Simulation summary

With DFT (r2SCAN), we obtain for Mg5NbRh6 (Cmmm) a Fermi-level density of states of 0.39 per eV per atom.
Calculations on tetragonal BaAg2SnGe (I4mm, tetragonal) with DFT (r2SCAN) yield a Fermi-level density of states of 0.35 per eV per atom.
With DFT (r2SCAN), we obtain for orthorhombic Hf3Ni2Rh (Cmmm, orthorhombic) a Fermi-level density of states of 0.64 per eV per atom.
With DFT (r2SCAN), we obtain for tetragonal TiPd14In (P4/mmm, tetragonal) a Fermi-level density of states of 0.85 per eV per atom.